## WTaN₂ in P3m1, No. 156, neutral tungsten vacancy, under -1.2% of biaxial strain in the (0001) plane, 36-atom cell
revTPSS results
density of states within about 0.4 eV of the Fermi level: 0.224 states/eV per atom